Simulation summary

Formula, Symmetry, Case, Method, Electron affinity [eV], experimental value
hafnium oxide, P-3m1, "two-dimensional structure, 1 layer", DFT (LDA), 3.19, HfO2 (phase not stated): electron affinity 2.7 eV